| Formula | Symmetry | System | Functional | Remark | ΔE_f [eV] |
|---|---|---|---|---|---|
| ordered Hf₀.₅Zr₀.₅Br₄ | P2 | neutral Br self-interstitial (Brᵢ), 30-atom cell, from the pure elements | r2SCAN | doubtful: it includes the strain energy of another functional's geometry | 1.28 |